DFT results

BaSr2O3 (space group P-3m1, trigonal) was studied in r²SCAN, where its large-polaron binding energy for holes equals 272 meV and its electron Fröhlich polaron binding energy equals 153 meV.
Zn4Se3S (space group P-43m, cubic) was studied in r²SCAN, where its large-polaron binding energy for holes equals 31 meV and its electron Fröhlich polaron binding energy equals 14 meV.
Within r²SCAN, HfSiO4 (space group I41/amd) is found to have a large-polaron binding energy for holes of 322 meV and an electron Fröhlich polaron binding energy of 365 meV.
GaAlSb2 (space group P-4m2, tetragonal) was studied in r²SCAN, where its large-polaron binding energy for holes equals 3 meV and its electron Fröhlich polaron binding energy equals 2 meV.
CoSbS (space group Pbca) was studied in r²SCAN, where its large-polaron binding energy for holes equals 4 meV and its electron Fröhlich polaron binding energy equals 4 meV.
BaAg2SnS4 (space group I222) was studied in r²SCAN, where its large-polaron binding energy for holes equals 33 meV and its electron Fröhlich polaron binding energy equals 27 meV.
geikielite (MgTiO3) (space group R-3, rhombohedral) was studied in r²SCAN, where its large-polaron binding energy for holes equals 360 meV and its electron Fröhlich polaron binding energy equals 466 meV.
Within r²SCAN, Cu2CdSiSe4 (space group Pmn21, orthorhombic) is found to have a large-polaron binding energy for holes of 14 meV and an electron Fröhlich polaron binding energy of 6 meV.